Task: estimate the DFT-LDA result for N1 O3 Sc4 (Pm-3m).
Answer: enthalpy of formation -3.20 eV atom⁻¹

Q: What does HSE06 hybrid DFT give for In1 Mo1 O2 (R-3m) (remark: doubtful: it includes the strain energy of another functional's geometry)?
A: The enthalpy of formation is -1.21 eV atom⁻¹.

Task: estimate the DFT (PBEsol) result for Ge1 Mg2 O4 Sn1 (Cm).
Answer: enthalpy of formation -1.79 eV atom⁻¹

Q: What does r2SCAN meta-GGA give for Ge1 P4 Sn1 Zn2 (C2) (chemically ordered, C2)?
A: The enthalpy of formation is -0.27 eV atom⁻¹.

Task: estimate the HSE06 hybrid DFT result for YPd5Te (P4/mmm) (remark: doubtful: it includes the strain energy of another functional's geometry).
Answer: enthalpy of formation -0.85 eV atom⁻¹

Q: What does DFT-LDA give for Ge2 Mg5 O1 Sr1 (Cm) (remark: doubtful: it includes the strain energy of another functional's geometry)?
A: The enthalpy of formation is -0.73 eV atom⁻¹.

Task: estimate the MACE-MPA-0+D3(BJ) (machine-learned potential) result for Li2MgCdBi2 (P-4m2).
Answer: enthalpy of formation -0.30 eV atom⁻¹

Task: estimate the r2SCAN meta-GGA result for Ag1 Hg1 Li1 S3 Sn1 Te1 (Cc).
Answer: enthalpy of formation -0.46 eV atom⁻¹